Computed values

Tantalum-site niobium (Nb(Ta)) in TaWMoCo₉ (R3m, #160) (1 of 4 replaced) was studied in PET-OMat-S (machine-learned potential), where its substitution energy equals 0.32 eV.
Sulfur-site oxygen (O(S)) (3-fold site) in K₂SrZn₂S₄ (C2/m, #12) (1 of 24 replaced) was studied in DFT-HSE06, where its substitution energy equals -0.30 eV.
V substituting for Zr in ZrTiSe4 (P2/m) (1 in 4) was studied in PET-OMat-S (machine-learned potential) (remark: doubtful: it includes the strain energy of another functional's geometry), where its substitution energy equals 2.15 eV.
Within DFT-HSE06, antimony-site lead (Pb(Sb)) in InSbTe₂ (P4/mmm, #123) (1 of 8 replaced) (remark: doubtful: it includes the strain energy of another functional's geometry) is found to have a substitution energy of -0.56 eV.
Cu substituting for Pt (12-fold site) in Pt5InGe (P4/mmm) (1 in 20) was studied in MACE-MPA-0 (machine-learned potential), where its substitution energy equals 0.17 eV.
Within r2SCAN+rVV10+SOC, antimony-site iridium (Ir(Sb)) (3-fold site) in stibnite antimony trisulfide (Pnma, #62) (1 of 24 replaced) (remark: doubtful: it includes the strain energy of another functional's geometry) is found to have a substitution energy of 0.78 eV.
Cadmium-site beryllium (Be(Cd)) in chalcopyrite cadmium silicon arsenide (1 of 8 replaced) was studied in DFT-HSE06, where its substitution energy equals 0.32 eV.
Cs substituting for K in KReO4 (C2/c) (1 in 4) was studied in DFT-r2SCAN, where its substitution energy equals 0.22 eV.
Lanthanum-site zirconium (Zr(La)) (8-fold site) in LaTaN₂O (Pmc2₁, #26) (1 of 8 replaced) was studied in DFT-r2SCAN, where its substitution energy equals 1.54 eV.
Within r2SCAN+SOC, tantalum-site lutetium (Lu(Ta)) in TaMoN (P4/nmm, #129) (1 of 8 replaced) is found to have a substitution energy of -1.17 eV.
Within DFT-HSE06, carbon-site phosphorus (P(C)) (site 1 of 8) in NbSi₃C₄ (Pm, #6) (1 of 16 replaced) (remark: doubtful: it includes the strain energy of another functional's geometry) is found to have a substitution energy of 1.38 eV.
Within r2SCAN+SOC, palladium-site cadmium (Cd(Pd)) in CsCl-type ScPd (1 of 16 replaced) is found to have a substitution energy of 1.38 eV.
Within PET-OMat-S (machine-learned potential), germanium-site silver (Ag(Ge)) in beta-molybdenum digermanide (1 of 18 replaced) is found to have a substitution energy of 1.79 eV.
Within optB88-vdW, aluminum-site tin (Sn(Al)) in A15 V₃Al (1 of 8 replaced) (remark: doubtful: it includes the strain energy of another functional's geometry) is found to have a substitution energy of 0.33 eV.
Gallium-site silicon (Si(Ga)) (site 2 of 2) in In₃Ga₂AsSb₄ (C2, #5) (1 of 6 replaced) was studied in DFT-HSE06 (remark: doubtful), where its substitution energy equals 1.68 eV.
Selenium-site antimony (Sb(Se)) in Pb₂Cd₂S₃Se (R3̄m, #166) (1 of 4 replaced) was studied in optPBE-vdW (remark: doubtful: it includes the strain energy of another functional's geometry), where its substitution energy equals 2.26 eV.